First-principles data

According to r²SCAN, Se incorporated on the N sublattice (SeN) in β-silicon nitride (space group P6₃/m) (N site at Wyckoff position 2c (3-fold axis), q = -1) has a Se displacement from the ideal lattice site of 0.31 angstrom.